First-principles data

[PBEsol on r2SCAN+rVV10 geometries] a free-standing (101) film of 6 cation layers cut from tetragonal (P42/nmc) HfO2, indexed on a 3.6 × 3.6 × 5.2 Å cell, bare, doped with 1 Ba for Hf and 1 O vacancy per 45 Å² cell, dopants in the outermost cation layer (remark: the same calculation in r2SCAN+rVV10 missed its lab check; the doped film is only metastable; includes the doped film's leaving its phase with the dopants in the middle): segregation energy from the film's middle (negative if favorable) = -2.001 eV per Ba